At the r²SCAN level, BaPdRhCd (space group Pmn2_1, orthorhombic) shows a density of 7.452 g/cm³, a mean distance to the nearest neighbour of 2.773 Å, a mean distance from Pd to its 10 nearest neighbours of 3.027 Å and a mean distance from Rh to its 10 nearest neighbours of 3.037 Å.